Simulation summary

C10H3Br2Cl2IN2 (P1), at 2 GPa / r2SCAN+rVV10 (remark: doubtful) / conduction-band effective mass: 2.87 m_0
C12H6N2O2S2 (P2_1/c) / r2SCAN+D3(BJ) (remark: doubtful) / conduction-band effective mass: 3.06 m_0
Sc2VPO8 (I-4m2) / AM05 / conduction-band effective mass: 1.47 m_0
CsAuSe2 (P4/mbm), at 1 GPa / AK13 / conduction-band effective mass: 0.83 m_0